{"compound": "HfNb2VC4", "space_group": "I4/mmm", "method": "HSE06", "density of states within about 0.4 eV of the Fermi level [states/eV per atom]": 0.317}
{"compound": "VP2S6", "space_group": "R3", "system": "sheet, 2 layers", "method": "r2SCAN+D3(BJ)", "net magnetic moment [μB per atom]": 0.11}
{"compound": "CaO3Zr", "space_group": "Cmcm", "system": "(010) facet, 5.2 Å film", "method": "HISS", "electron affinity [eV]": 1.15}
{"compound": "TaFeB", "space_group": "P-62m", "system": "(10-10) surface, 10.2 Å film", "method": "HSE06", "remark": "doubtful", "net magnetic moment [μB per atom]": 0.70}